formula  space group  system  theory  frequency of the lowest Γ-point optical mode (negative values denote imaginary frequencies) [cm^-1]
MgCa₂N₂  #12  constrained to the Ca₂MnN₂ lattice  MACE-MPA-0 (machine-learned potential)  144.1